Calculated properties

At the SCAN level, CsKV2N4 (F-43m) (remark: doubtful) shows a hole mass (harmonic mean over directions) of 0.290 m_e.

At the DFT (r2SCAN) level, the aluminum vanadium oxide AlVO4 (Fd-3m, no. 227) shows a hole mass (harmonic mean over directions) of 1.416 m_e.

At the DFT (PBEsol) level, Ga2Al2PAs3 (Pmm2) shows a hole mass (harmonic mean over directions) of 0.195 m_e.

According to TASK, Cs2Pb2AsP (R3m, no. 160) (periodic 2/2 multilayer) has a hole mass (harmonic mean over directions) of 0.744 m_e.

At the hybrid DFT (HSE06) level, TiGeO4 (P21, no. 4) (periodic 4/4 multilayer) (remark: doubtful) shows a hole mass (harmonic mean over directions) of 2.819 m_e.

At the DFT (PBEsol) level, ordered Si0.5Ge0.5O2 (I-4, no. 82) (periodic 1/1 multilayer) (remark: doubtful: two programs disagree under PBEsol) shows a hole mass (harmonic mean over directions) of 5.444 m_e.

According to DFT-LDA, Ba2LiCuAs2 (C2/m) (1 + 1 superlattice) has a hole mass (harmonic mean over directions) of 0.344 m_e.

At the DFT (r2SCAN) level, ordered Mo0.5W0.5N2 (P-6m2, no. 187) (periodic 1/1 multilayer) shows a hole mass (harmonic mean over directions) of 0.425 m_e.

According to MVS, the titanium ruthenium antimonide Ti2Ru3Sb2 (R3m, no. 160) has a hole mass (harmonic mean over directions) of 0.769 m_e.

At the DFT (r2SCAN) level, AgGa3As2Se2 (P-4m2) shows a hole mass (harmonic mean over directions) of 0.141 m_e.

At the HSE12 level, Hf2Au2InGa intermetallic (R3m, no. 160) (periodic 1/1 multilayer) shows a hole mass (harmonic mean over directions) of 0.633 m_e.

At the DFT (PBEsol) level, the cesium palladium bismuth antimonide Cs2PdBiSb (C2/m, no. 12) (periodic 2/2 multilayer) shows a hole mass (harmonic mean over directions) of 0.964 m_e.

According to DFT-LDA, B2AsP (P-4m2, no. 115) (periodic 2/2 multilayer) has a hole mass (harmonic mean over directions) of 0.257 m_e and a median energy of the optical transitions of 5.806 eV.

At the TASK level, B4 MgSe shows a hole mass (harmonic mean over directions) of 0.730 m_e.

According to DFT (PBEsol), the barium molybdenum tungsten oxide Ba2MoWO8 (P2/c, no. 13) (periodic 2/2 multilayer) (remark: doubtful) has a hole mass (harmonic mean over directions) of 3.041 m_e.

At the DFT-LDA level, Ga4TeSeS2 (P3m1) (1 + 1 superlattice) (remark: doubtful: the gap is so narrow that the bands may be inverted) shows a hole mass (harmonic mean over directions) of 0.243 m_e.

According to DFT (r2SCAN), CsKCAs2 (Cm, no. 8) (periodic 3/3 multilayer) (remark: doubtful) has a hole mass (harmonic mean over directions) of 1.179 m_e.

According to DFT (r2SCAN), Mg2SiGeO6 (Amm2, no. 38) (periodic 2/2 multilayer) has a hole mass (harmonic mean over directions) of 2.014 m_e.

At the DFT (r2SCAN) level, Ag4SiGeS2Te4 (Cm) (1 + 1 superlattice) (remark: doubtful: the gap is so narrow that the bands may be inverted) shows a hole mass (harmonic mean over directions) of 0.717 m_e.

At the DFT (PBEsol) level, BaHI (P4/nmm, no. 129) shows a hole mass (harmonic mean over directions) of 0.663 m_e.

At the SCAN+rVV10 level, Sr3MgSe2S2 (P4mm, no. 99) (periodic 2/2 multilayer) shows a hole mass (harmonic mean over directions) of 0.523 m_e.

According to r²SCAN+D3(BJ), PNBr2 (Cmc21) has a hole mass (harmonic mean over directions) of 1.800 m_e.

According to DFT (PBEsol), Mg2Hg4S4TeSe (Cm) (remark: doubtful: the gap is so narrow that the bands may be inverted) has a hole mass (harmonic mean over directions) of 0.113 m_e.

According to DFT (PBEsol), Ca2Sn4Se3S3 (P2/m, no. 10) (periodic 1/1 multilayer) (remark: doubtful: the gap is so narrow that the bands may be inverted) has a hole mass (harmonic mean over directions) of 0.150 m_e.